Relaxed structures from a DFT study of an α-In2Se3-type monolayer of In2Se3; at +1% biaxial strain

They can include metastable forms, forms that only their symmetry keeps from distorting, and reference structures, such as a clean host or a free molecule. Many lattices were held, and may come from another functional.

A free-standing sheet (2 In and 3 Se atoms), relaxed in r2SCAN+rVV10:
5
Lattice="3.5259 -2.0357 0 3.5259 2.0357 0 0 0 21" pbc="T T F"
Se 5.753 -0.004 7.319
In 1.036 -0.058 8.591
Se 2.926 0.211 10.5
In 5.74 -0.054 12.409
Se 1 -0.094 13.681

A free-standing sheet (2 In and 3 Se atoms), relaxed in r2SCAN+rVV10 while held at one point of the path of reversal:
5
Lattice="3.5259 -2.0357 0 3.5259 2.0357 0 0 0 21" pbc="T T F"
Se 5.752 -0.005 7.324
In 1.035 -0.059 8.596
Se 2.925 0.211 10.505
In 5.74 -0.053 12.414
Se 1.001 -0.093 13.685

A free-standing sheet (2 In and 3 Se atoms), relaxed in r2SCAN:
5
Lattice="3.5451 -2.0467 0 3.5451 2.0467 0 0 0 21" pbc="T T F"
Se 5.809 0.024 7.311
In 1.063 -0.034 8.573
Se 2.917 0.226 10.5
In 5.761 -0.085 12.427
Se 0.994 -0.131 13.689

A free-standing sheet (2 In and 3 Se atoms), relaxed in PBEsol:
5
Lattice="3.5194 -2.032 0 3.5194 2.032 0 0 0 21" pbc="T T F"
Se 5.728 -0.02 7.338
In 1.02 -0.073 8.615
Se 2.936 0.201 10.5
In 5.735 -0.034 12.385
Se 1.005 -0.074 13.662

A free-standing sheet (2 In and 3 Se atoms), relaxed in PBEsol while held at one point of the path of reversal:
5
Lattice="3.5194 -2.032 0 3.5194 2.032 0 0 0 21" pbc="T T F"
Se 5.729 -0.02 7.342
In 1.02 -0.073 8.619
Se 2.936 0.202 10.504
In 5.735 -0.035 12.39
Se 1.005 -0.073 13.667

A free-standing sheet (2 In and 3 Se atoms), relaxed in LDA:
5
Lattice="3.485 -2.0121 0 3.485 2.0121 0 0 0 21" pbc="T T F"
Se 5.663 -0.027 7.365
In 1.003 -0.075 8.636
Se 2.923 0.19 10.5
In 5.678 -0.026 12.364
Se 0.996 -0.062 13.635
